Simulation summary

monoclinic ZrHf2SSe5 (space group #8) / BEEF-vdW / calculated energy band gap 0.66 eV
MoRuIrO6 (space group P3m1), +0.5% biaxial strain in the (0001) plane / HSE12s / calculated energy band gap 0.00 eV
monoclinic AuAs (space group #11) / PET-OMat-S (machine-learned potential) (remark: without LO-TO splitting) / highest phonon wavenumber at q = 0 (without LO–TO splitting) 157 cm-1
monoclinic YClIBr (space group #5) / HISS (remark: doubtful: it includes the strain energy of another functional's geometry) / energy of mixing ΔE_mix (reference states: YClBr2 and YClI2, both in space group C2/m) 1.257 meV per atom
tetragonal Al2Co2Ti (space group #139), under 6 GPa / r2SCAN-L / magnetization M 0.54 Bohr magnetons per atom
hexagonal TeAsI (space group #186) / TASK / reciprocal of the direction-averaged inverse hole effective mass 0.675 m₀
Na3VO4 (space group I-42m) / LDA+U / softest optical mode frequency at q = 0 (negative if unstable) 136.6 cm-1 / average high-frequency dielectric constant 2.751 / direction-averaged n(0) 1.659 / signed birefringence (n_ε − n_ω) -0.003
tetragonal GaK4I5 (space group #79) / r2SCAN meta-GGA / average volume per atom 43.2 Å³/atom